pristine Ru(0001), full inhibitor layer of phenylphosphonic acid (bound by PhPO3H2 → PC6H6O3* + ½ H2), 1.57 nm² periodic slab, molecular surface concentration 1.9 nm⁻² / rev-vdW-DF2//r²SCAN+rVV10 (remark: r2SCAN+rVV10 missed its lab check on layers' densities and losses) / average reaction energy per molecule: -3.86 eV / ΔEr of re-attaching the weakest-held molecule: -3.80 eV